Computed values

With r2SCAN ΔSCF on r2SCAN+rVV10 geometries, we obtain for a surface O atom (bonded to Si, and to Bi of the adsorbate; 0.4 Å below the adsorbate-free surface's top heavy atom) beside the adsorbed product of the step O-BiCl2* + Sb(SiMe3)3 → O-BiCl(Sb(SiMe3)2)* + SiMe3Cl (earlier: BiCl3 binds at O-H and loses Cl as HCl) on silanol-terminated SiO2 (α-cristobalite, (101) face) with 4.9 single ≡Si–OH sites per nm² (adsorbed at a surface density of 0.61 × 10¹⁴ per cm²) (remark: its lab check passed, but had no case like this; the product may have lower forms) an initial-state part of BE(O 1s) − BE(substrate O 1s) of -0.66 eV.